Relaxed structures from a DFT study of Zn on Al's site near the interface of amorphous Al2O3 on amorphous InGa3Zn2O8

They can include metastable forms and reference structures, such as a clean host or a free molecule. Learned potentials proposed many of the starting structures, and made any amorphous part.

A periodic cell (Al103Ga60In20O316Zn41, charge -1), relaxed in HSE06:
540
Lattice="11 11 0 -11 11 0 0 0 25.3497" pbc="T T T"
O 8.027 9.535 0.104
Ga -2.655 3.906 0.212
O -3.141 9.357 0.225
Ga -2.637 14.998 0.22
O 0.27 9.897 0.279
O 0.315 20.91 0.269
In 2.491 3.842 0.389
In 2.521 14.9 0.4
O -5.402 7.19 0.686
Zn -3.481 11.299 0.699
Zn 7.565 11.33 0.689
Zn -7.406 11.675 0.672
Zn 3.584 11.688 0.654
O 5.433 7.11 0.861
Ga -1.421 9.08 0.926
Ga 5.537 16.237 0.944
Ga -1.389 20.125 0.909
Ga 3.408 7.268 0.977
Ga -5.541 16.156 0.969
Ga 3.455 18.334 0.979
O -2.082 5.471 1.14
O 3.682 16.464 1.126
O 3.594 5.381 1.201
In -0.051 6.175 1.226
O 1.479 7.699 1.175
O -5.258 14.141 1.197
O 5.791 14.198 1.196
O -2.043 16.519 1.166
In -0.017 17.21 1.222
O 1.534 18.722 1.177
O -2.044 2.843 1.607
O -2.061 13.896 1.595
Zn -0.111 13.899 1.649
O 0.327 0.997 1.727
Zn -0.098 2.876 1.667
O 3.263 10.156 1.748
O 0.312 12.014 1.724
O -8.051 13.274 1.682
O 2.964 13.312 1.665
O -7.705 10.12 1.751
Zn 1.444 9.648 1.878
Zn -9.546 9.679 1.887
O -2.025 10.532 2.148
O 8.993 10.529 2.219
O -4.723 11.345 2.205
O 6.298 11.367 2.172
O -1.138 7.786 2.327
O 0.729 15.492 2.333
O -1.112 18.823 2.319
O 0.67 4.484 2.371
Ga -4.968 13.089 2.629
Ga 6.048 13.099 2.607
O -5.015 5.521 2.781
Zn -2.711 6.406 2.762
O -7.063 7.817 2.756
O 3.828 7.839 2.767
O -5.019 16.439 2.792
Zn -2.687 17.47 2.773
O 7.19 8.018 3.009
Ga 5.556 7.257 3.117
O -3.759 7.999 3.097
Ga -0.705 11.379 3.125
Ga 10.308 11.386 3.148
Zn -2.337 3.679 3.275
Ga -5.389 7.291 3.338
Zn -2.392 14.738 3.253
Ga 2.817 13.019 3.445
Ga -7.142 9.883 3.463
Ga 3.825 9.878 3.454
In -3.71 10.002 3.477
In 7.277 10.008 3.466
Ga -8.177 13.019 3.467
O 0.37 9.83 3.582
O 0.405 20.846 3.6
O 4.648 13.545 3.848
O 0.945 6.733 3.927
O -3.72 13.45 3.94
O -6.353 13.541 3.875
Zn 4.765 15.578 3.893
O 0.946 17.741 3.893
Ga -0.298 8.076 3.96
O 7.271 13.445 3.953
Zn -6.242 15.589 3.952
Ga -0.284 19.099 3.958
Ga 1.24 4.826 4.087
O 2.845 11.366 4.143
Ga 1.255 15.829 4.065
O -8.119 11.359 4.155
O -0.992 1.816 4.312
O -2.32 5.24 4.309
Zn 2.803 7.14 4.338
O -0.986 12.803 4.299
O -2.33 16.278 4.311
Zn 2.799 18.142 4.289
O -5.577 9.747 4.398
O 5.403 9.813 4.383
O 1.748 2.956 4.578
O 1.759 13.969 4.565
O 3.08 5.202 4.706
O 3.099 16.219 4.659
O -8.037 8.914 5.023
O 2.944 8.934 5.042
O -2.401 10.665 4.971
O 8.578 10.665 4.995
O 5.122 7.222 5.053
Zn -9.388 10.337 5.131
Zn 1.581 10.34 5.117
O -5.855 7.212 5.162
Ga -2.692 12.518 5.206
Ga 8.3 12.513 5.222
O -0.976 8.024 5.638
Ga -5.529 13.456 5.579
Ga 5.475 13.46 5.551
O 5.897 15.267 5.615
O -0.969 19.033 5.631
O -5.105 15.257 5.652
O 0.515 4.693 5.837
O 0.515 15.704 5.808
Zn -0.296 2.902 5.876
Ga 4.633 8.849 5.92
Zn -0.305 13.914 5.851
Ga -6.386 8.841 5.973
O -4.358 12.164 6.126
O 6.64 12.185 6.144
In -3.197 4.97 6.211
In -3.206 15.99 6.214
Zn 4.81 5.93 6.4
Zn 4.798 16.851 6.421
O -2.247 2.855 6.511
In 2.446 3.879 6.516
O -2.247 13.855 6.497
In 2.431 14.868 6.504
Zn -0.259 6.338 6.589
Zn -0.258 17.343 6.579
In -1.887 9.572 6.716
In 9.112 9.572 6.721
O 0.573 10.295 6.711
O -6.968 13.436 6.748
O 4.041 13.451 6.729
O 0.593 21.3 6.715
O -6.459 10.43 6.994
O 4.546 10.432 6.974
O -3.907 9.172 7.247
O 7.094 9.179 7.249
Ga -4.691 10.817 7.38
Ga 6.305 10.822 7.374
O 0.95 13.486 7.449
O 0.967 2.48 7.464
O -1.824 5.726 7.474
O 1.323 7.056 7.492
O -1.811 16.72 7.47
O 1.322 18.066 7.48
O -4.687 17.037 7.642
O 3.653 5.101 7.731
O -4.699 6 7.666
O 4.233 8.032 7.746
O 3.607 16.088 7.735
O -6.778 8.037 7.786
Ga 0.858 8.751 7.789
Zn -9.493 11.612 7.774
Zn 1.485 11.614 7.76
Ga 0.859 19.756 7.795
O -2.144 11.258 8.106
O 8.868 11.259 8.114
Ga 4.433 12.917 8.436
O -0.884 8.838 8.479
Ga -6.561 12.918 8.456
In -2.962 13.22 8.48
In 8.039 13.212 8.496
O -0.885 19.837 8.479
Ga 3.865 9.767 8.63
Zn 2.876 6.702 8.709
Ga -7.133 9.772 8.67
O -4.879 12.162 8.705
O 6.113 12.16 8.708
Zn 2.863 17.694 8.706
In -4.825 7.818 8.783
In 6.176 7.831 8.781
O -8.953 9.504 8.931
O 2.054 9.495 8.921
O -7.847 11.721 8.888
O 3.138 11.728 8.86
Ga -5.576 15.841 8.912
O -3.893 14.998 9.027
Ga 5.447 15.825 8.956
O -3.878 3.984 9.079
Ga 0.374 2.742 9.23
Zn -2.218 5.124 9.244
Ga 0.364 13.745 9.219
Zn -2.229 16.132 9.237
O -1.346 3.218 9.548
O -1.357 14.22 9.543
O -5.521 9.693 9.64
O 5.459 9.694 9.63
O 4.475 14.293 9.646
O 0.261 0.878 9.721
O 0.26 11.876 9.702
O -6.519 14.301 9.652
Ga -1.408 10.956 9.812
Ga 9.593 10.958 9.822
O 1.602 3.958 9.868
Ga -1.503 7.912 9.929
O 1.594 14.953 9.866
Ga -1.504 18.914 9.932
O -6.142 6.289 9.973
O 4.857 6.301 9.962
O -3.221 7.314 9.978
O -3.223 18.32 9.979
O -0.94 6.237 10.384
Zn -9.066 11.037 10.368
Zn 1.941 11.04 10.352
O -0.947 17.237 10.383
Zn -4.704 11.243 10.57
Zn 6.281 11.244 10.564
O -2.784 12.024 10.583
O 8.212 12.024 10.585
O 2.1 17.904 10.647
O 2.111 6.901 10.654
Ga 3.084 3.349 10.84
Ga 3.076 14.343 10.834
O -1.213 9.481 10.996
O -1.211 20.48 11.002
In 0.722 5.398 11.216
In 0.716 16.4 11.211
O -8.012 9.792 11.353
O 2.974 9.797 11.356
O -8.549 12.745 11.517
O 2.446 12.741 11.516
In -1.837 2.605 11.695
In -1.842 13.607 11.693
Zn -3.156 6.312 11.75
Ga 4.438 6.368 11.766
Zn -3.162 17.317 11.75
Ga 4.441 17.357 11.774
Ga 2.201 8.275 11.913
Ga 2.201 19.273 11.909
O 3.575 15.652 12.048
O -0.017 3.55 12.087
O -2.81 4.451 12.149
O 3.579 4.661 12.05
O -5.668 12.019 12.081
O 5.328 12.013 12.08
O -0.028 14.559 12.078
O -2.817 15.454 12.149
O -4.92 6.91 12.419
O 6.076 6.916 12.419
Zn -7.312 11.148 12.54
Zn 3.689 11.138 12.546
O -0.698 1.058 12.823
Ga 1.079 1.533 12.799
O -0.692 12.063 12.822
Ga 1.088 12.522 12.809
Ga -1.14 9.104 12.853
Ga -1.141 20.104 12.861
O 3.504 7.467 12.993
O -2.495 7.845 12.97
O 0.629 8.324 13.001
O 3.502 18.459 12.988
O -2.497 18.846 12.977
O 0.633 19.325 13.002
O 0.668 5.649 13.312
O 0.668 16.651 13.312
Ga 6.205 12.844 13.425
Ga -4.794 12.852 13.425
O -9.017 11.056 13.519
O 1.991 11.055 13.535
Ga -4.251 8.239 13.551
Ga 6.745 8.239 13.559
O -2.952 13.102 13.623
O 8.046 13.099 13.626
O -4.99 14.658 13.71
O 6.007 14.653 13.7
Al -3.164 4.085 13.839
Zn 4.14 4.142 13.783
O -4.421 10.031 13.798
O 6.579 10.033 13.802
Al -3.166 15.095 13.842
Al 0.15 15.065 13.844
Zn 4.135 15.128 13.782
Al 0.162 4.064 13.861
O 1.386 2.791 14.04
O 1.374 13.798 14.042
Al 0.724 7.068 14.29
Al 0.723 18.068 14.292
O -1.28 10.023 14.441
O 9.726 10.023 14.45
O -1.46 4.021 14.603
Ga -1.539 11.944 14.58
Ga 9.457 11.941 14.587
O -1.46 15.03 14.603
O -3.486 5.605 14.799
Al -7.234 7.501 14.829
Al 3.768 7.51 14.84
O -3.487 16.611 14.808
O 4.225 5.712 15.029
O 4.225 16.706 15.023
O -5.206 7.611 15.102
O 5.797 7.616 15.114
O -7.585 9.305 15.095
O 3.422 9.309 15.113
O -5.459 12.357 15.134
O 5.537 12.352 15.13
Al -8.948 10.478 15.153
Al 2.058 10.476 15.172
O 2.117 6.82 15.282
O -0.648 7.284 15.338
Al -4.497 10.839 15.331
Al 6.499 10.835 15.339
O 2.118 17.816 15.281
O -0.647 18.29 15.341
O 3.334 3.438 15.517
O 3.33 14.436 15.517
Al -5.102 5.789 15.633
Al -5.103 16.803 15.645
Al -2.208 6.493 15.738
Al -2.209 17.503 15.745
Al 1.52 2.52 15.815
Al 1.509 13.523 15.819
O -0.422 1.913 15.873
O 0.859 4.303 15.854
Al 2.56 5.138 15.856
Al -1.017 8.999 15.944
O -2.907 11.381 15.916
O 8.089 11.378 15.923
O -0.431 12.918 15.877
O 0.858 15.303 15.88
Al 2.562 16.136 15.86
O 0.711 9.661 16.035
O -8.658 11.963 16.047
O 2.334 11.973 16.05
Al -1.01 20.003 15.958
O 0.723 20.66 16.036
O -2.697 8.217 16.095
O -2.691 19.224 16.114
Al -6.162 13.707 16.175
Al 4.834 13.698 16.172
Al -1.144 3.559 16.383
Al -1.14 14.575 16.384
O -5.215 9.797 16.529
O 5.785 9.796 16.54
O -5.137 15.138 16.499
O 5.866 15.127 16.488
Al -4.364 8.21 16.746
Al -6.88 9.354 16.739
Al 6.647 8.223 16.775
Al 4.122 9.355 16.771
O -1.949 5.181 16.935
O -1.948 16.192 16.94
O -2.834 2.868 16.972
O -6.892 7.642 17.008
O 4.098 7.638 17.015
O -2.837 13.886 16.966
O -4.249 6.373 17.178
O -4.248 17.382 17.192
Al -3.614 4.418 17.366
Al -3.615 15.437 17.374
Al -2.948 12.223 17.478
Al 8.043 12.203 17.499
O 2.646 5.303 17.601
O -8.034 10.204 17.634
O 2.938 10.21 17.622
O 2.657 16.306 17.605
O 4.408 12.942 17.663
O -6.597 12.954 17.668
O 1.643 2.584 17.759
Al 1.199 9.635 17.768
O 1.636 13.582 17.767
Al 1.217 20.634 17.767
Al -8.222 12.035 17.908
Al 2.774 12.04 17.91
Al 2.923 6.974 18.139
O -0.727 9.132 18.1
Al 2.939 17.978 18.142
O -0.714 20.135 18.099
O -0.572 3.487 18.188
O 1.476 7.969 18.228
O -0.579 14.489 18.192
O 1.489 18.968 18.226
Al 1.278 4.345 18.345
O -4.37 11.622 18.331
Al 1.274 15.35 18.332
O 6.637 11.598 18.366
Al 0.033 1.818 18.518
O -4.068 8.53 18.472
O 6.935 8.531 18.506
O -1.54 11.839 18.474
O 9.48 11.835 18.464
Al 0.023 12.821 18.525
O 0.215 5.745 18.594
O -9.992 11.231 18.565
O 0.98 11.225 18.576
O 0.213 16.75 18.578
Al -1.44 5.071 18.948
Al -3.66 6.829 18.936
Al -0.161 7.45 18.956
Al -1.439 16.08 18.954
Al -3.657 17.833 18.963
Al -0.154 18.453 18.954
O -3.395 4.785 19.083
O -1.913 6.873 19.075
O -3.396 15.801 19.094
O -1.908 17.882 19.088
Al 5.245 12.531 19.206
Al -5.766 12.56 19.215
Al -1.44 10.274 19.332
Al 9.572 10.28 19.338
Al -4.527 10.062 19.389
Al 6.465 10.001 19.519
O -6.187 9.363 19.626
O 4.745 9.366 19.585
O -7.507 11.942 19.664
O 3.477 11.949 19.654
O 3.541 6.792 19.759
O 3.557 17.803 19.764
O 1.974 4.255 20.067
O -4.949 6.432 20.089
O 6.039 6.442 20.108
O -4.94 13.917 20.133
O 6.068 13.894 20.132
O 1.963 15.267 20.062
O 0.584 1.912 20.231
O -2.934 10.1 20.206
O 8.103 10.162 20.244
O 0.57 12.915 20.236
Al -9.892 11.168 20.459
Al 1.077 11.167 20.47
Al -4.773 15.705 20.547
Al 6.235 15.686 20.523
Al -5.996 7.838 20.614
Al 4.962 7.848 20.585
O -8.791 9.75 20.574
O 2.181 9.753 20.593
O -5.19 11.469 20.619
O 5.776 11.451 20.636
O -1.126 4.709 20.671
O 0.273 7.511 20.673
Al -7.119 10.474 20.666
Al 3.858 10.488 20.662
O -1.121 15.716 20.672
O 0.3 18.501 20.666
Al 3.03 5.502 20.822
O -0.469 10.341 20.765
Al 3.039 16.501 20.809
O -0.426 21.329 20.751
Al 1.4 3.041 21.243
Al 1.391 14.048 21.237
O 4.451 4.598 21.385
O 6.36 8.724 21.384
O 4.458 15.592 21.369
Al 0.128 5.839 21.524
Al 1.817 8.161 21.533
Al -4.33 12.825 21.483
Al 6.665 12.795 21.491
Al 0.157 16.832 21.523
Al 1.831 19.162 21.52
O -4.646 8.611 21.556
O 1.881 6.257 21.916
O -7.306 8.215 21.864
O 3.686 8.192 21.868
Al -3.292 9.588 21.868
Al 7.729 9.606 21.9
O 1.91 17.259 21.921
O -3.724 4.882 22.023
O -2.658 13.356 21.981
O 8.345 13.356 21.969
O -3.738 15.876 22.043
Al -2.045 4.207 22.135
O 2.761 13.47 22.248
Al -2.038 15.258 22.153
O -9.883 11.421 22.253
O 1.081 11.425 22.262
O -8.221 13.462 22.25
O 0.498 3.984 22.389
O 0.501 14.988 22.389
O -6.99 10.938 22.469
O 3.974 10.977 22.452
Al -0.285 10.191 22.583
Al 4.217 14.392 22.648
Al -0.264 21.188 22.57
O -1.815 9.066 22.702
Al -6.775 14.397 22.664
O -1.782 20.063 22.691
O -1.127 6.047 22.759
O -3.803 11.105 22.829
O 7.189 11.14 22.826
O -5.295 13.447 22.843
O 5.708 13.468 22.834
O -1.083 17.038 22.762
O 0.896 8.84 23.031
Al -8.418 11.835 23.03
Al 2.55 11.844 23.032
O 0.934 19.851 23.022
Al -4.348 5.772 23.428
O -5.913 6.404 23.389
O 5.068 6.386 23.428
Al -1.676 7.485 23.532
Al -6.704 7.92 23.464
Al 4.287 7.918 23.491
Al -5.529 10.814 23.502
Al 5.43 10.83 23.504
Al -2.475 12.365 23.461
Al 8.532 12.369 23.459
Al -4.35 16.787 23.466
Al -1.66 18.475 23.543
O 10.052 11.503 23.849
O -1.682 3.786 23.935
O -0.976 11.477 23.868
O -1.687 14.803 23.948
O -3.346 7.119 24.015
O -3.282 18.049 23.978
Al 0.076 3.982 24.059
O -5.527 9.149 24.111
O 5.373 9.194 24.051
Al 0.082 14.99 24.061
O -6.895 14.478 24.422
O 4.104 14.504 24.406
O -8.025 8.028 24.626
O 2.922 7.965 24.622
O -8.838 11.584 24.683
O 2.136 11.573 24.684
O -4.318 4.597 24.816
Al 1.117 8.379 24.771
Al -5.226 13.579 24.765
Al 5.76 13.611 24.755
O -4.331 15.573 24.849
Al 1.144 19.398 24.765
O -5.827 11.849 24.894
O 5.16 11.897 24.885
O -3.424 12.886 24.861
O 7.587 12.952 24.852
O 0.953 5.152 25.012
O -0.675 7.709 24.979
Al -4.349 8.194 25.042
O 0.978 16.16 25.006
O -0.613 18.709 24.971
O 0.562 2.61 25.071
O 0.541 13.609 25.063
Al 0.45 0.761 25.211
Zn 6.653 8.22 25.183
Al 0.431 11.762 25.22
